Crystal & Space group & System & Theory & Remark & Result \\
\hline
single Mg atom on suspended single-layer 1T-SnS$_{2}$ with one V_S in the top face & - & at the first-order saddle point of the penetration path & r²SCAN+rVV10 & - & energy cost of deforming the sheet 1.92 eV \\
Cl on O's site in amorphous InGaZnO4 of low density (5.53 g/cm³) & - & at an O site originally bonded to Ga at 1.87 Å, In at 2.11 Å, In at 2.24 Å, In at 2.42 Å, Fermi level at the conduction band minimum, against ½Cl2 and ½O2 & DD-PBE0 & a learned potential made the glass; not checked against measurements; one site in one model & E^f (q = -1) 3.19 eV \\
a regular C-C bond with added 2 F near the interface of SiO2 on the polar faces of 4H-SiC (model 4) & - & 1.1 Å into the 4H-SiC from interface 1, the Si face, (0001), of 4H-SiC against SiO2 & DFT (r2SCAN) & one site in one model; one charge is only metastable; the passivant doesn't stay bonded at the defect; the defect moves or rebonds away from this site; the same calculation in HSE06 missed its lab check & thermodynamic transition level ε(+2/+1) relative to the 4H-SiC valence band maximum -0.45 eV; thermodynamic transition level ε(+1/0) relative to the 4H-SiC valence band maximum -0.07 eV \\
amorphous indium gallium zinc oxide with an atomic ratio of In:Ga:Zn = 1:3:2 & - & O atom (bonded to 2 Ga and 1 Zn; 3.66 Å from the defect) at an O vacancy (charge 0; the missing O was bonded to 1 In, 1 Ga and 2 Zn; nearest metals Ga at 1.5 Å, Zn at 1.5 Å, Zn at 2.3 Å, In at 2.7 Å and Ga at 3.4 Å) & LAK on r²SCAN geometries & such values missed their lab check; a learned potential made the glass & ¹⁷O NMR quadrupolar coupling parameter C_Q 4.09 MHz \\
amorphous indium gallium zinc oxide with an atomic ratio of In:Ga:Zn = 2:1:1 & - & Ga atom (with a share of the trapped electrons; neighbours O at 1.84, 1.96 and 2.04 Å; nearest metal In at 2.66 Å; 1.62 Å from the defect) at an O vacancy holding one H (charge -1; as H on metal; the missing O was bonded to 3 In and 1 Zn; nearest metals Ga at 1.6 Å, In at 1.7 Å, In at 2.4 Å, Zn at 3.0 Å and In at 3.6 Å) & LAK ΔSCF on r²SCAN geometries & not checked against measurements; a learned potential made the glass; metals trap two of the electrons, and in HSE06 such forms are almost never as stable as charge +1; without the cell's charged background, about 0.2 eV higher per unit of positive charge & Ga 2p BE shift vs. mean Ga BE of the defect-free film -0.34 eV \\
(101) face of low cristobalite (SiO$_{2}$) bearing 4.9 F atoms per nm² & - & etch step (*O)2SiF2 + HCl(g) → (*O)SiClF2 + *OH (HCl breaking the Si-O back bond; once the site has reacted with 1 HF), simulation box with 1.63 nm² in-plane area & rev-vdW-DF2//r²SCAN+rVV10 & not checked against measurements & ΔE$_{ads}$ prior to reaction (< 0 when bound) -0.19 eV; reaction energy ΔE$_{r}$ (product relative to isolated reactants) 0.34 eV; relative energy of the product at the best site found (separated reactants as zero) -0.02 eV \\
Al(CH3CH(CH3)O)I2 adsorbed on Al-terminated γ-TiAl(110) & - & - & optB88-vdW//rev-vdW-DF2 & the same calculation in rev-vdW-DF2 missed its lab check on binding energies; some starts fell apart, so it may be short-lived & harmonic ΔG$_{ads}$ at 200 °C, 10 Pa -1.38 eV; harmonic ΔG$_{ads}$ at 300 °C, 10 Pa -1.08 eV; harmonic ΔG$_{ads}$ at 400 °C, 10 Pa -0.78 eV \\
β-SiC & - & Mg replacing C (Mg$_{\mathrm{C}}$), charge state +4, off-site Mg (interstitial–vacancy-like), free-carrier scattering neglected, defect concentration 1×10²⁰ cm⁻³, 300 K, RTA & HSE06 (partly with r²SCAN force constants) + T-matrix and Boltzmann transport & the same calculation in r2SCAN missed its lab check on dopants that give free carriers; the defect's scattering is probably a little low; may not be converged in the phonon mesh; from a small supercell, whose images affect the defect strongly & 50% accumulation frequency of the lattice thermal conductivity 1.9 THz; phonon mean-free-path threshold below which 50% of heat conduction occurs 3400 nm \\
clean InN(0001)-2×2 with In adatoms & - & reaction GaCH3(g) → GaCH3* (adsorption of a growth species), 1.30 nm² cell & HSE06-D3(BJ)//r²SCAN+rVV10 & not checked against measurements & adsorption energy E$_{ad}$ (more negative means stronger binding) -2.69 eV \\
interfacial Cl in the Cu(111)/Ta-TaN(0001) coincidence interface (Ta-terminated TaN, WC structure type) & - & 0.66 nm² of interface per solute atom, surface cell ratio 4:3, relative rotation 30°, residual TaN strain -0.6% / -0.6% & DFT (r2SCAN) & this method missed its lab check; an idealized interface, with no sites tried inside the TaN; the host has moments that may be an artifact; the conductor would break within itself first & Δ(2γ_int) per solute atom in the Rice-Wang model, solute on the TaN fracture surface (negative = embrittling) -4.93 eV; shift in the work of separation per unit interface area due to segregation, for cleavage leaving the solute on TaN -1.19 J m⁻² \\
reaction 3 Mo(C6H6)2(g) + 6 SiH2I2(g) → Mo3Si(s) + 6 C6H6(g) + SiI4(g) + 4 SiI2(g) + 6 H2(g) & - & - & CCSD(T) with measured sublimation enthalpies and rev-vdW-DF2's formation energy of the solid & - & change in enthalpy on reaction, ΔH, at 298 K -0.64 eV \\
atomic H adsorbed on a free monolayer of WS$_{2}$ & - & θ = 0.72 nm⁻² & rev-vdW-DF2//r²SCAN+rVV10 & not checked against measurements & adsorption energy, negative when adsorption is favourable -0.54 eV; energy of adsorption from half an isolated H$_{2}$ molecule 1.89 eV \\
product complex of the gas-phase ligand exchange Al(N(CH3)2)3 + Al(CH3)3 → Al(N(CH3)2)2(CH3) + Al(N(CH3)2)(CH3)2 & - & calculated as a singlet & ωB97X-D3(BJ) & - & separation of the aluminum and nitrogen atoms between which the reaction forms a bond 1.96 Å; aluminum-nitrogen bond order from Mayer analysis for the bond that the reaction forms 0.61 \\
aqueous ligand substitution [NbO(OH)3(H2O)2] + H3PO4 → [NbO(H2PO4)(OH)2(H2O)2] + H2O & - & ligand, in any protonation state: phosphate & r²SCAN-D4/SMD//B3LYP-D4 with 12 explicit outer waters & not checked against measurements, and ωB97M-V/SMD's mean absolute error on binding constants is 1.8 log units & log K at 25 °C 2.4 \\
amorphous Ta$_{2}$O$_{5}$ with 4.7 OH per 100 Å² of surface & - & reaction [C2H5O]* + HfCl4 → Cl* + [C2H5O]HfCl3 at a full inhibitor layer of ethanol (bound by EtOH + OH* → C2H5O* + H2O; 4.7 per nm²), 1.27 nm² of surface per supercell & r²SCAN+rVV10 & not checked against measurements; one patch of a glass that a learned potential made; the slab has a lower form & ΔE$_{rxn}$ (separated reactants → separated products) 0.06 eV \\
Ti-substituted Pca2₁ Hf$_{0.5}$Zr$_{0.5}$O$_{2}$, 6.25% of cation sites & - & (111) epitaxial film, biaxial strain of +2%, alloy modelled by one Hf$_{15}$Zr$_{15}$Ti$_{2}$O$_{64}$ SQS, spatially uniform switching by oxygen transit through the metal planes, via Pbcm & DFT (LDA) & not checked against measurements & barrier height for polarization switching 155.5 meV per formula unit; energy of the switched state relative to the initial state, with the dopant sites unchanged 2.3 meV per formula unit; ferroelectric polarization P$_{s}$ along c, half of the total reversal 2P_s 71.4 μC/cm2 \\
2H-MoTe2 & P63/mmc & Ti on Mo's site & r²SCAN+rVV10 with HSE06 band edges & such peaks were too low in GaN; this method missed its lab check on levels & peak emission energy E$_{em}$ for hole capture at charge -2 (if radiative) 0.68 eV \\
layered hexagonal (held flat) AlN with Hf on 4.17% of the cation sites and C on 4.17% of the anion sites & - & stress-free, one quasi-random Al46Hf2C2N46 cell & r²SCAN+rVV10 & - & ECN of Al 4.6; average bond distance of Al to its bonded neighbors 1.952 Å; ECN of Hf 4.9; average bond distance of Hf to its bonded neighbors 2.087 Å; ECN of N 4.6; average bond distance of N to its bonded neighbors 1.955 Å \\
gas-phase dissociation Si(nPr)(OMe) → Si(nPr) + OCH3 & - & - & CCSD(T)//ωB97X-D3(BJ) & not checked against measurements & bond dissociation energy (BDE) at 0 K 4.73 eV \\
gaseous SiF3Cl & - & name: chlorotrifluorosilane & CCSD(T)//ωB97X-D3(BJ) & - & vertical ionisation energy (VIE) 13.35 eV; ionization energy (adiabatic) 12.62 eV; adiabatic electron affinity EA_ad -0.01 eV \\
a single Mo adatom at a B step (with a triangular microfacet) of Rh(111) & - & - & transition-state theory on RPBE with PBEsol's prefactor & the same calculation in r2SCAN+rVV10 missed its lab check on barriers; the adatom is metastable, as it's lower once it enters or rearranges the surface & rate constant k(25 °C) per path for descent of the step by hopping 160 s⁻¹; rate constant k(100 °C) per path for descent of the step by hopping 20000 s⁻¹; rate constant k(250 °C) per path for descent of the step by hopping 4.8e+06 s⁻¹; rate constant k(400 °C) per path for descent of the step by hopping 1e+08 s⁻¹ \\
substrate-free HfO$_{2}$ film 7 cation layers thick, cut parallel to the (011) plane of the monoclinic P21/c crystal & - & adsorbate-free & r²SCAN+rVV10 & not checked against measurements & specific surface energy (mean of both faces) 2.15 J m⁻²; ΔE$_{tot}$ w.r.t. the bulk P21/c phase 715.3 meV per cation; vacuum-level difference ΔE$_{vac}$ between the two sides (absolute value) 0.49 eV \\
neutral H atom interacting with a neutral Cs atom in vacuum & - & most stable electronic state found, E = 0 for the dissociated atoms & scalar-relativistic LDA & not checked against measurements & V(r = 2 Å) -1.606 eV \\
Si & - & substitutional Ge atom (Ge$_{\mathrm{Si}}$), neutral charge state, defect density 1×10²⁰ cm⁻³ & r²SCAN + T-matrix and Boltzmann transport & this method missed its lab check & lattice thermal conductivity at 300 K with a boundary scattering length of 20 nm 14.6 W m⁻¹ K⁻¹; lattice thermal conductivity at 300 K with a boundary scattering length of 100 nm 30.5 W m⁻¹ K⁻¹; lattice thermal conductivity at 300 K with a boundary scattering length of 1000 nm 52.4 W m⁻¹ K⁻¹ \\